Q: What does r²SCAN give for Al on Si's site next to a vacancy of O in Si2N2O in Cmc21 (charge +1, C1 symmetry)?
A: The average distance between the defect Al atom and 3 neighboring N atoms is 1.755 Å and the total magnetic moment (spin contribution) is 0 μB.